First-principles data

Calculations on tetragonal zirconium silicon selenide (ZrSiSe) (#129) with PET-OMAD-S (machine-learned potential) yield a Voigt–Reuss–Hill shear modulus of 72.06 GPa, an E_VRH of 177.0 GPa, a C11 of 201.9 GPa, a C12 of 76.13 GPa, a C13 of 71.71 GPa and a C33 of 146.8 GPa.
Calculations on delafossite AgInO2 (R-3m) (at 4 GPa) with GGA-PBEsol yield a Voigt–Reuss–Hill shear modulus of 28.47 GPa, an E_VRH of 80.10 GPa, a C11 of 191.0 GPa, a C12 of 87.72 GPa and a C13 of 108.0 GPa.
With GGA-PBEsol, we obtain for tetragonal Ba2SeS (#123) a Voigt–Reuss–Hill shear modulus of 24.33 GPa, an E_VRH of 61.46 GPa, a highest Γ-point phonon frequency of the simulation cell of 149.2 cm-1, a BaS–BaSe mixing energy (Fm-3m endmembers as reference) of 12.37 meV/atom, a Hill-averaged Poisson ratio of 0.263 and a speed of sound (longitudinal, polycrystalline) of 3.986 km/s.
Calculations on cubic TiWTaAl (#216) with r²SCAN yield a Voigt–Reuss–Hill shear modulus of 62.36 GPa, an E_VRH of 168.4 GPa, a C11 of 232.0 GPa, a C12 of 165.8 GPa, a C44 of 95.16 GPa and a Hill-averaged Poisson ratio of 0.351.
With PET-OMat-S (machine-learned potential), we obtain for tetragonal TaTiAl2 (#123) (1/1 SL) a Voigt–Reuss–Hill shear modulus of 68.91 GPa, an E_VRH of 175.4 GPa, a C11 of 262.6 GPa, a C12 of 42.11 GPa, a C13 of 97.31 GPa and a C33 of 167.8 GPa.
With GGA-PBEsol, we obtain for trigonal beryllium dichloride (BeCl2) (#152) a Voigt–Reuss–Hill shear modulus of 14.34 GPa, an E_VRH of 35.31 GPa, a C11 of 31.29 GPa, a C12 of 12.89 GPa and a C13 of 12.87 GPa.
Calculations on orthorhombic carborundum (SiC) (#44) with PET-OMAD-S (machine-learned potential) yield a Voigt–Reuss–Hill shear modulus of 113.5 GPa, an E_VRH of 282.4 GPa, a Hill-averaged Poisson ratio of 0.243, a speed of sound (longitudinal, polycrystalline) of 10.63 km/s, a transverse acoustic velocity vT in polycrystalline form of 6.190 km/s and a Debye temperature (elastic) of 912.8 K. When SiC (4H, P63mc) is measured, the Poisson's ratio is 0.14. When SiC (hexagonal, P63mc) is measured, the Young's modulus is 448 GPa. When SiC (phase not stated) is measured, the shear modulus is 169 GPa (296 K, listed among synthetic fibers), the longitudinal speed of sound is 12000 m/s, or 12 km/s (ceramic, sintered, typical value), the transverse speed of sound is 7.5 km/s (ceramic, 298 K, hot-pressed) and the Debye temperature is 1150 K (300 K).
With GGA-PBEsol, we obtain for cubic In4PN3 (#215) a Voigt–Reuss–Hill shear modulus of 41.72 GPa, an E_VRH of 111.0 GPa, a highest Γ-point phonon frequency of the simulation cell of 488.0 cm-1, an InP–InN mixing energy (F-43m endmembers as reference) of 123.0 meV/atom, a Hill-averaged Poisson ratio of 0.331 and an empirically predicted hardness HV of 6.299 GPa.
Calculations on cubic Pt3Au (#221) with PET-OMAD-S (machine-learned potential) yield a Voigt–Reuss–Hill shear modulus of 40.05 GPa, an E_VRH of 113.8 GPa, a highest Γ-point phonon frequency of the simulation cell of 186.3 cm-1, a mixing energy relative to Pt and Au in the Fm-3m structure of 53.13 meV/atom, a Hill-averaged Poisson ratio of 0.420 and a speed of sound (longitudinal, polycrystalline) of 3.729 km/s.
With SevenNet-0 (machine-learned potential), we obtain for TaAgCuAl (P4mm) (remark: doubtful: it relaxed to a cell whose proportions differ from the given one's by over 8%) a Voigt–Reuss–Hill shear modulus of 38.56 GPa, an E_VRH of 107.0 GPa, a C11 of 171.1 GPa, a C12 of 147.8 GPa, a C13 of 149.8 GPa and a C33 of 192.0 GPa.
With GGA-PBEsol, we obtain for trigonal SrGaSnH (#156) (uniaxial strain ε = +1.5% along [0001]) a Voigt–Reuss–Hill shear modulus of 32.52 GPa, an E_VRH of 77.77 GPa, a C11 of 115.0 GPa, a C12 of 29.72 GPa and a C13 of 18.58 GPa.
With SevenNet-0 (machine-learned potential), we obtain for trigonal HfSiC2 (#156) a Voigt–Reuss–Hill shear modulus of 69.45 GPa, an E_VRH of 186.3 GPa, a C11 of 315.7 GPa, a C12 of 145.9 GPa, a C13 of 141.9 GPa and a C33 of 277.4 GPa.
Calculations on TaNb2 (Fd-3m) with PET-MAD-S 1.6 (machine-learned potential) yield a Voigt–Reuss–Hill shear modulus of 39.74 GPa, an E_VRH of 110.3 GPa, a C11 of 231.4 GPa, a C12 of 130.9 GPa, a C44 of 33.95 GPa and a Hill-averaged Poisson ratio of 0.388.
With GGA-PBE, we obtain for rock-salt strontium sulphide (#225) a Voigt–Reuss–Hill shear modulus of 32.38 GPa, an E_VRH of 79.50 GPa, a C11 of 107.9 GPa, a C12 of 19.04 GPa and a C44 of 26.16 GPa.
With PET-OMAD-S (machine-learned potential), we obtain for tetragonal K4SeS (#123) a Voigt–Reuss–Hill shear modulus of 9.60 GPa, an E_VRH of 24.47 GPa, a highest Γ-point phonon frequency of the simulation cell of 164.8 cm-1, a K2S–K2Se mixing energy (Fm-3m endmembers as reference) of 2.447 meV/atom, a Hill-averaged Poisson ratio of 0.274 and a speed of sound (longitudinal, polycrystalline) of 3.810 km/s.
Calculations on cubic SrCa3S4 (#221) with PET-OMAD-S (machine-learned potential) yield a Voigt–Reuss–Hill shear modulus of 37.73 GPa, an E_VRH of 92.63 GPa, a highest Γ-point phonon frequency of the simulation cell of 266.4 cm-1, a CaS–SrS mixing energy (Fm-3m endmembers as reference) of 23.65 meV/atom, a Hill-averaged Poisson ratio of 0.227 and a speed of sound (longitudinal, polycrystalline) of 6.002 km/s.
Calculations on orthorhombic NbPd2 (#71) with PET-OMAD-S (machine-learned potential) yield a Voigt–Reuss–Hill shear modulus of 81.91 GPa, an E_VRH of 216.5 GPa, a Hill-averaged Poisson ratio of 0.322, a speed of sound (longitudinal, polycrystalline) of 5.304 km/s, a transverse acoustic velocity vT in polycrystalline form of 2.718 km/s and a Debye temperature (elastic) of 365.4 K.
Calculations on monoclinic sodium lutetium sulfide (NaLuS2) (#12) with PET-OMAD-S (machine-learned potential) yield a Voigt–Reuss–Hill shear modulus of 26.03 GPa, an E_VRH of 64.70 GPa, a highest Γ-point phonon frequency of the simulation cell of 250.8 cm-1, a Hill-averaged Poisson ratio of 0.243, a speed of sound (longitudinal, polycrystalline) of 3.866 km/s and a transverse acoustic velocity vT in polycrystalline form of 2.254 km/s.
Calculations on MgCdZnS3 (P3m1) with PET-OMAD-S (machine-learned potential) yield a Voigt–Reuss–Hill shear modulus of 20.20 GPa, an E_VRH of 54.67 GPa, a C11 of 92.55 GPa, a C12 of 45.82 GPa, a C13 of 43.35 GPa and a C33 of 110.2 GPa.
With PET-OMAD-S (machine-learned potential), we obtain for cubic La4P3Se (#221) a Voigt–Reuss–Hill shear modulus of 21.10 GPa, an E_VRH of 57.00 GPa, a highest Γ-point phonon frequency of the simulation cell of 175.2 cm-1, a LaSe–LaP mixing energy (Fm-3m endmembers as reference) of -52.14 meV/atom, a Hill-averaged Poisson ratio of 0.350 and a speed of sound (longitudinal, polycrystalline) of 4.052 km/s.
With MACE-MPA-0 (machine-learned potential), we obtain for trigonal ScGaAlN3 (#156) a Voigt–Reuss–Hill shear modulus of 113.2 GPa, an E_VRH of 290.9 GPa, a C11 of 428.3 GPa, a C12 of 150.1 GPa, a C13 of 100.7 GPa and a C33 of 466.8 GPa.
With GGA-PBEsol, we obtain for beta-beryllia (+2.25% [100]/[001] shear strain) a Voigt–Reuss–Hill shear modulus of 127.9 GPa, an E_VRH of 317.9 GPa, an E(ε) − E(0) of 1.457 meV/atom, a τ of 2.902 GPa and a Hill-averaged Poisson ratio of 0.243. Experimentally, unstrained BeO (P63mc) has a shear modulus of 165 GPa (293 K, polycrystal average from single-crystal data) and a Poisson's ratio of 0.26 (ceramic, 99.5% BeO). Experimentally, unstrained BeO (wurtzite, P63mc) has a Young's modulus of 310 GPa (ceramic, 298 K).
Calculations on Cs2NaBiCl6 (Fm-3m) with GGA-PBEsol yield a Voigt–Reuss–Hill shear modulus of 10.18 GPa, an E_VRH of 26.08 GPa, a C11 of 41.95 GPa, a C12 of 8.82 GPa and a C44 of 7.27 GPa.
With GGA-PBEsol, we obtain for hexagonal CaAuSb (#194) a Voigt–Reuss–Hill shear modulus of 28.59 GPa, an E_VRH of 73.86 GPa, a C11 of 151.7 GPa, a C12 of 79.60 GPa, a C13 of 24.15 GPa and a C33 of 59.31 GPa.